{"formula": "La2C2N4ClF", "sg": "Pm", "xc": "vdW-DF-C09", "calculated smallest direct gap [eV]": 3.471}
{"formula": "CeNiPb", "sg": "P63/mmc", "xc": "HSE06", "calculated smallest direct gap [eV]": 0.414}
{"formula": "KInCl3", "sg": "R3", "xc": "evGW0@r²SCAN", "calculated smallest direct gap [eV]": 5.300}
{"formula": "LaHfBiO6", "sg": "P312", "xc": "LDA", "calculated smallest direct gap [eV]": 2.057}